{"formula": "ScTaNbO₂N₃", "sg": "Cmc2₁", "case": "gap: HSE06, wavelength: 238, period: 100, width: 30, height: 150", "xc": "r²SCAN with the gap of HSE06, with independent particles", "n_film(238 nm)": 2.68, "film extinction coefficient at 238 nm": 1.35}